When NaScF₄ in P6̄ is calculated with PBEsol (remark: doubtful), the reciprocal of the direction-averaged inverse hole effective mass is 5.799 mₑ.
When ordered BeI₁.₂₅Br₀.₇₅ in P1 (-1.5% equibiaxial strain in (001)) is calculated with PBE+D3(BJ) (remark: doubtful), the reciprocal of the direction-averaged inverse hole effective mass is 2.414 mₑ.
We ran PBE on BaPbHf₂O₆ in P4/mmm (-2% equibiaxial strain in (001)) (remark: doubtful) and found that its reciprocal of the direction-averaged inverse hole effective mass is 1.461 mₑ.
When SnGe₃O₇ in C2 is calculated with vdW-DF-cx, the reciprocal of the direction-averaged inverse hole effective mass is 1.821 mₑ.